Computed values

MoSSe, isolated sheet by PET-OMat-S (machine-learned potential) => mean in-plane Young's modulus of the sheet 86.61 N/m
SnSiCS, isolated sheet by rev-vdW-DF2 => mean in-plane Young's modulus of the sheet 64.40 N/m